threefold-coordinated Si atom bonded to two Si and one O, close to the HfO2/Si(001) interface, 0.6 Å into the Si from interface 2, the lower (001) face of Si against HfO2, total charge 0, reaction: Si• + HCl → Si-Cl + H by r2SCAN+rVV10 (remark: one path at one site in one model; the released atom ends up bonded, not free; not checked against measurements) → final-state energy, EFS, with the bare neutral dangling bond and HCl in the gas phase as the energy zero -0.63 eV